DFT (LDA) gives NaSbF6 in Fm-3m (+3% uniaxial strain along [111]) a strain energy per atom of 0.690 meV per atom and an axial stress under uniaxial loading (tensile positive) of 0.286 GPa.

EAM (force field) predicts that B11 TiAg in P4/nmm, No. 129 (under biaxial strain of -1.5% in the (001) plane) has a strain energy per atom of 2.085 meV per atom and a mean in-plane stress σ_∥ (positive = tensile) of -1.324 GPa.

GFN1-xTB (tight binding) predicts that beta-Sn in I41/amd (-2.4% biaxial strain in the (001) plane) has a strain energy per atom of 22.43 meV per atom and a mean in-plane stress σ_∥ (positive = tensile) of -7.322 GPa.

SevenNet-0 (machine-learned potential) predicts that zinc-blende ZnSe (under biaxial strain of -2.4% in the (001) plane) has a strain energy per atom of 5.304 meV per atom and a mean in-plane stress σ_∥ (positive = tensile) of -1.522 GPa.

DFT-r2SCAN gives SnSi₅ in I4̄m2, No. 119 (under biaxial strain of +3% in the (001) plane) a strain energy per atom of 18.40 meV per atom and a mean in-plane stress σ_∥ (positive = tensile) of 4.251 GPa.

DFT-r2SCAN predicts that Ag in Fm3̄m, No. 225 (under biaxial strain of -0.75% in the (001) plane) (remark: doubtful: the k-mesh, or the interpolation on it, may be too coarse) has a strain energy per atom of -0.384 meV per atom and a mean in-plane stress σ_∥ (positive = tensile) of -0.109 GPa.

DFT (LDA) gives rock-salt CaS (under biaxial strain of +1.6% in the (001) plane) a strain energy per atom of 5.688 meV per atom and a mean in-plane stress σ_∥ (positive = tensile) of 2.511 GPa.

DFT-PBE gives β-BaCu₂S₂ (under biaxial strain of +3% in the (001) plane, other dimensions fixed) a strain energy per atom of 14.80 meV per atom and a mean in-plane stress σ_∥ (positive = tensile) of 3.896 GPa.

rigid-ion Morse (force field) predicts that rutile SnO2 in P42/mnm (-1% uniaxial strain along [001]) has a strain energy per atom of 1.325 meV per atom and an axial stress under uniaxial loading (tensile positive) of -3.566 GPa.

PET-MAD-S 1.6 (machine-learned potential) gives GaSb-I (under biaxial strain of +2% in the (001) plane, other dimensions fixed) a strain energy per atom of 7.601 meV per atom and a mean in-plane stress σ_∥ (positive = tensile) of 2.001 GPa.

PET-OMat-S (machine-learned potential) predicts that cubic CdF₂ (under biaxial strain of -1.6% in the (001) plane) has a strain energy per atom of 3.717 meV per atom and a mean in-plane stress σ_∥ (positive = tensile) of -2.800 GPa.

PET-MAD-S 1.6+D3(BJ) (machine-learned potential) predicts that B3 ZnO (under biaxial strain of +2.25% in the (001) plane, other dimensions fixed) has a strain energy per atom of 11.10 meV per atom and a mean in-plane stress σ_∥ (positive = tensile) of 6.461 GPa.